DFT results

Ti3Nb3Si4 (Amm2, orthorhombic) was studied in HSE06 hybrid DFT (remark: doubtful: it includes the strain energy of another functional's geometry), where its ΔEf equals -0.9 eV atom⁻¹.
Zr2ZnAgIn2 (P-6m2, hexagonal) was studied in optB88-vdW, where its electronic density of states near the Fermi level (within about 0.4 eV) equals 0.582 states/eV per atom.
Within GGA-PBEsol, YSc2InN4 (Pmmm) is found to have a bulk modulus B0 of 191 GPa.
Within AM05, Pb5C4Ge (I-4m2, tetragonal) is found to have an electronic density of states near the Fermi level (within about 0.2 eV) of 0.132 states/eV per atom.
In2Al2GaP4As (Imm2) was studied in r2SCAN meta-GGA, where its direction-averaged optical dielectric constant equals 8.949 and its n_avg (long-wavelength limit, mean over directions) equals 2.991.
TaGe2 (P6222, hexagonal) (strained +1.5% in shear between [0001] and [1-100]) was studied in MACE-MPA-0 (machine-learned potential), where its total energy per atom referenced to zero strain equals 1.177 meV/atom and its shear stress equals 1.549 GPa.
Within GGA-PBEsol, BaSrMgMoO6 (F-43m, cubic) (under 10 GPa) (remark: without LO-TO splitting) is found to have an ω_max(Γ) of 859 cm-1.
Mg2ZnO3 (Immm, orthorhombic) was studied in GGA-PBEsol, where its calculated energy band gap equals 2.8 eV.
AgAlTe2 (Pmn21, orthorhombic) was studied in GGA-PBEsol, where its lowest optical phonon frequency at Γ (imaginary shown as negative) equals 22.31 cm-1.
Within HISS, GdIr3Pt2 (Cmmm) is found to have an electronic density of states near the Fermi level (within about 0.4 eV) of 0.474 states/eV per atom, a spin polarization ratio near the Fermi energy of 0.46 % and a largest local magnetic moment (spin contribution) of 7.070 μB.
Within HSE06 hybrid DFT, B4PAsSb2 (Pmm2, orthorhombic) (under 6 GPa) is found to have a calculated energy band gap of 0.8 eV.
Sc3In2AlN6 (P2/m) was studied in GGA-PBEsol, where its bulk modulus B0 equals 203 GPa.
Within GFN1-xTB (tight binding), Nb7Au (P4/mmm, tetragonal) (under 8 GPa) is found to have a cell volume per atom of 17 Å³ per atom.
Within r2SCAN meta-GGA, Ga4NP2Sb (P3m1, trigonal) (+2% strain applied along the [1-100] axis) is found to have an electronic density of states near the Fermi level (within about 0.2 eV) of 0.086 states/eV per atom, a total energy per atom referenced to zero strain of 1.316 meV/atom and an applied uniaxial stress (σ > 0 for tension) of 0.973 GPa.
HfRuIrTl (F-43m, cubic) was studied in mBEEF, where its ΔEf equals -0.3 eV atom⁻¹.
Si4GeSn3 (R3m) was studied in r2SCAN meta-GGA, where its lowest optical phonon frequency at Γ (imaginary shown as negative) equals 37.50 cm-1.
Sc5Al2N7 (R-3m, rhombohedral) was studied in GGA-PBEsol, where its arithmetic mean of the Voigt and Reuss shear moduli equals 157.6 GPa, its VRH Young's modulus equals 382.8 GPa, its elastic constant C11 equals 446.9 GPa, its elastic constant C12 equals 123.4 GPa and its elastic constant C13 equals 97.83 GPa.
Within HISS, Ga5NAs4 (I-4, tetragonal) is found to have a S-wave velocity of the polycrystalline material of 3.295 km/s and a Debye temperature from elastic constants of 403.8 K.
Within GGA-PBEsol, NbTi2Se6 (R-3, rhombohedral) is found to have an electronic density of states near the Fermi level (within about 0.2 eV) of 0.507 states/eV per atom.
BaCuZnIn (R3m, rhombohedral) was studied in SevenNet-0 (machine-learned potential), where its lowest optical phonon frequency at Γ (imaginary shown as negative) equals 48.27 cm-1.
Within GGA-PBEsol, K2SrMgBi2 (P-4m2, tetragonal) (remark: doubtful: two programs disagree under PBEsol) is found to have an εs of 16.
Within r2SCAN meta-GGA, Sr2Cu2Ga (Immm, orthorhombic) is found to have a calculated energy band gap of 0.0 eV.
Be3Zn5S8 (P3m1, trigonal) was studied in GGA-PBEsol (remark: doubtful), where its lattice thermal conductivity at 300 K, averaged over x, y and z equals 18.79 W/(m K) and its c-axis κ_lat at 300 K equals 15.03 W/(m K).
CuAg3Si2Se6 (P1) was studied in r2SCAN meta-GGA, where its cell volume per atom equals 24 Å³ per atom.